1. Mg$_2$Cu$_3$Ge [#194]: r2SCAN meta-GGA second-largest principal plasma energy ħω_p as a fraction of the largest 0.67, planar-surface α$_s$ 37 %, T$_{vis}$ (daylight, 10 nm thick film) 15 %, −Re(ε)/Im(ε) at a wavelength of 633 nm 0.06, 633 nm reflectivity 60 %, reflectance difference between polarizations at 633 nm 4 points
2. CoSnGe [#216]: r2SCAN meta-GGA second-largest principal plasma energy ħω_p as a fraction of the largest 1, planar-surface α$_s$ 45 %, T$_{vis}$ (daylight, 200 nm thick film) 0.00 %, −Re(ε)/Im(ε) at a wavelength of 555 nm 0.14, 555 nm reflectivity 61 %, reflectance difference between polarizations at 555 nm 0 points